Simulation summary

- PtIrGeSi [Pmn2$_1$], (100) face, 7.2 Å thick: GGA-PBEsol mean distance to the nearest neighbour 2.369 Å, distance between the film's outermost nuclei 5.915 Å, shortest distance between two atoms 2.321 Å
- PdMg$_3$ [Pm-3m], (111) face, 7.2 Å thick: SevenNet-0 (machine-learned potential) surface energy 0.70 J/m2
- Pb$_2$ZrTiO$_6$ [P4mm]: GGA-PBE lattice constant a 5.661 Å, lattice constant c 4.469 Å
- In$_2$Ga$_3$AlSbAs$_5$ [Cm]: GGA-PBEsol volume 25.4 Å³/atom
- PbSnTe$_2$ [P4/mmm], Bi substitutional on Te (next to 2 Pb and 4 Sn), substituted fraction x = 1/16: GGA-PBEsol lattice constant a 4.497 Å, lattice constant c 6.374 Å, mean distance from the doped site to its 6 nearest neighbours 3.160 Å, change in volume per atom -0.307 %
- Mg$_2$TiGeO$_6$ [R3], neutral native Ge interstitial, 40-atom host supercell: GGA-PBEsol largest shift of a host atom 0.621 Å
- NaLaTi2O6 [I-42m], (100) surface, 5.5 Å film: GGA-PBE electron affinity 2.39 eV
- L12 Fe$_3$Pt, neutral missing Pt atom, 32-atom host supercell: GGA-PBEsol mean outward shift of the defect site's first shell of neighbours -0.062 Å, largest shift of a host atom 0.074 Å